Calculated properties

4H hexagonal Ag, point defect Li_Ag (site 2 of 2), substitution level 1/36
functional: r2SCAN+SOC
substitutional energy: -0.47 eV

GeSi4C2 (#8), point defect As_Si (site 5 of 8), substitution level 1/24
functional: GGA-PBEsol
substitutional energy: 0.17 eV

Rh2O3 (Pbcn), Se substituting for O (site 1 of 2), 1 in 24
functional: SevenNet-0 (machine-learned potential)
substitutional energy: 3.57 eV

AuInSn (#186), point defect Zn_Au, substitution level 1/8
functional: r2SCAN+SOC
substitutional energy: 0.65 eV